| Formula | Space group | Method | Remark | ΔE_mix vs. Im-3m LiBa4Bi3O12 and Im-3m LiSr4Bi3O12 [meV atom⁻¹] |
|---|---|---|---|---|
| LiBaSr3Bi3O12 | R-3m | DFT (PBEsol) | doubtful: the cell and its end members may not have kept one structure | 0.323 |